Computed values

Crystal & System & Method & Remark & Change in atomic-sphere s occupancy Δn_s (same atom, with the defect minus without) \\
\hline
amorphous InGaZnO4 of low density (5.53 g/cm³) & In atom (with a share of the trapped electrons; neighbours O at 2.09, 2.23, 2.38 and 2.40 Å; nearest metal Zn at 2.65 Å; 1.89 Å from the defect) at an O vacancy (charge 0; the missing O was bonded to 1 In, 1 Ga and 2 Zn; nearest metals In at 1.9 Å, Zn at 2.0 Å, Zn at 2.2 Å, Ga at 2.3 Å and Zn at 3.6 Å) & r2SCAN meta-GGA & a learned potential made the glass & 0.22 \\